DFT results

Task: estimate the TM result for a (110) film of Zr2PdAl (about 11 Å thick).
Answer: near-Fermi-level density of states (DOS, window half-width ≈ 0.2 eV) 0.764 states/eV per atom

Task: estimate the mBEEF result for the (010) face of orthorhombic NbTa2P in Cmcm (4.8 Å film).
Answer: work function 4.28 eV

Q: What does HSE06+D3(BJ) give for an isolated sheet of monoclinic VNbS5 in P2_1/m (1 layer) (remark: doubtful: the k-mesh, or the interpolation on it, may be too coarse)?
A: The work function is 5.00 eV.

Q: What does SevenNet-l3i5+D3(BJ) (machine-learned potential) give for monoclinic PtSnO4 in C2/m?
A: The mean atomic volume is 12.8 Å³/atom.

Q: What does HSE06 give for a neutral Sn monovacancy (7-fold site) in cubic Sn7Co3 in Im-3m (40-atom cell, Co-rich) (remark: doubtful: it includes the strain energy of another functional's geometry)?
A: The E_f is 0.11 eV.

Q: What does MACE-MPA-0 (machine-learned potential) give for tetragonal Co4SrBaP8 in P4/mmm?
A: The Voigt–Reuss–Hill shear modulus is 21.77 GPa, the Hill-averaged Young's modulus is 60.64 GPa, the highest Gamma-point phonon wavenumber of the calculated cell is 425.2 cm⁻¹, the enthalpy of mixing ΔH_mix from the I4/mmm end members BaCo2P4 and SrCo2P4 is 7.622 meV per atom and the isotropic Poisson ratio (VRH) is 0.393.

Task: estimate the HSEsol result for tetragonal Pt2Mo2TiTa3 in I4mm.
Answer: near-Fermi-level density of states (DOS, window half-width ≈ 0.4 eV) 0.563 states/eV per atom

Q: What does PBEsol give for Zr3Rh2PdAlIn2 in Amm2?
A: The near-Fermi-level density of states (DOS, window half-width ≈ 0.4 eV) is 0.506 states/eV per atom, the highest Gamma-point phonon wavenumber of the calculated cell is 332.9 cm⁻¹ and the enthalpy of mixing ΔH_mix from the P-62m end members Zr3Rh2PdAl3 and Zr3Rh2PdIn3 is -8.832 meV per atom.

Q: What does BLYP+D3 give for Al substituting for Hg (site 2 of 2) in Hg3ZnSe4 in I-42m (1 in 12) (remark: doubtful: it includes the strain energy of another functional's geometry)?
A: The ΔE_sub is -1.82 eV.

Q: What does LDA give for a Cl-on-Te substitution (3-fold site) in a sheet of As2Te3 (diarsenic tritelluride) (4.76% Cl) (remark: doubtful)?
A: The work function is 4.59 eV.

Q: What does HSE06 give for the (100) face of orthorhombic VYO3 in Pnma (11.2 Å film)?
A: The net magnetization is 0.40 μB per atom.

Task: estimate the HSE06 result for the (110) surface of Zr4PdAg in P4/mmm (9.3 Å film).
Answer: work function 3.57 eV

Task: estimate the r2SCAN+rVV10 result for an isolated sheet of monoclinic ScSbSe2Te in Cm (2 layers) (remark: doubtful: the gap is so narrow that the bands may be inverted).
Answer: effective mass of electrons 0.35 m_e

Q: What does HSE06 give for a Cd-on-Al substitution (next to 4 Sb) in monoclinic Al3In4As2Sb5 in Cm (1 in 9)?
A: The ΔE_sub is 0.90 eV.

Q: What does PBEsol give for hexagonal Rh3CeB2 in P6/mmm?
A: The lattice parameter a is 5.417 Å and the lattice parameter c is 3.072 Å.
Experimentally, Rh3CeB2 (P6/mmm) has a = 5.474, c = 3.085 Å (CeCo3B2 type).

Q: What does PBEsol give for a Si-on-P substitution (10-fold site) in monoclinic Cu2RbCs3P2 in Pm (1 in 8)?
A: The ΔE_sub is 1.96 eV.

Task: estimate the r2SCAN result for a P-on-B substitution in AlB2-type zirconium boride in P6/mmm (1 in 16).
Answer: ΔE_sub 2.18 eV

Q: What does GAM give for a neutral Ga-on-Mg antisite defect (12-fold site) in monoclinic GaCuMg4 in C2/c (24-atom cell)?
A: The near-Fermi-level density of states (DOS, window half-width ≈ 0.4 eV) is 0.364 states/eV per atom.

Q: What does PBEsol give for rhombohedral In2SrBaI6 in R3?
A: The computed energy band gap is 2.55 eV.

Task: estimate the rev-vdW-DF2 result for the (100) face of tetragonal InAg3Ca in I4mm (8.2 Å film) (remark: doubtful: it includes the strain energy of another functional's geometry).
Answer: surface formation energy 0.82 J/m²

Task: estimate the SCAN result for rhombohedral Fe2BiLaO6 in R32.
Answer: net magnetization 0.99 μB per atom

Q: What does r2SCAN+rVV10 give for an isolated sheet of rhombohedral Ge6SnSe8 in R-3 (1 layer)?
A: The E_vac − E_CBM is 4.73 eV.

Task: estimate the r2SCAN result for an Al-on-Pb substitution in monoclinic PbCaSr2Se4 in P2/m (1 in 4).
Answer: ΔE_sub 1.37 eV

Q: What does r2SCAN give for monoclinic Ti3C2O in C2/m?
A: The near-Fermi-level density of states (DOS, window half-width ≈ 0.4 eV) is 0.328 states/eV per atom.

Q: What does r2SCAN give for tetragonal LaNaCs2Br4Cl2 in I4/mmm?
A: The mean atomic volume is 36.9 Å³/atom.

Q: What does PBEsol give for ZrFe2Al in Immm?
A: The lattice parameter a is 4.226 Å, the b-axis lattice constant is 4.227 Å, the lattice parameter c is 5.979 Å, the mass density is 7.148 g/cc, the mean nearest-neighbour distance is 2.588 Å and the mean separation ⟨d⟩ between zirconium and its 8 closest neighbors is 2.589 Å.

Q: What does r2SCAN+rVV10 give for a Se-on-As substitution in orthorhombic Cs2GeAs2 in Ibam (1 in 12)?
A: The computed maximum gap around the Fermi energy is 0.462 eV and the computed energy separation between the highest filled and lowest empty states is 0.462 eV.

Q: What does HSE06 give for the (010) face of monoclinic Al5Co2Rh2Ru in Cm (8.2 Å film)?
A: The computed energy band gap is 0.00 eV.

Task: estimate the PET-MAD-S 1.6 (machine-learned potential) result for monoclinic K2CN2 (dipotassium cyanamide) in C2/m.
Answer: ΔEf -0.64 eV per atom

Q: What does HISS+SOC give for monoclinic Ag6RbCsTe2S2 in Cm?
A: The mean atomic volume is 35.7 Å³/atom.

Task: estimate the PBEsol result for orthorhombic AgCuCd2Ti8 in Pmm2 (remark: doubtful: the cell and its end members may not have kept one structure).
Answer: enthalpy of mixing ΔH_mix from the Pmmn end members Ti4CdAg and Ti4CdCu 5.623 meV per atom

Task: estimate the HSE06 result for a Sn-on-P substitution (site 4 of 5) in monoclinic Al2In4NP5 in Pm (1 in 10) (remark: doubtful).
Answer: net μ_spin per cell 0.250 Bohr magnetons and largest single-site spin moment (m_max) 0.067 Bohr magnetons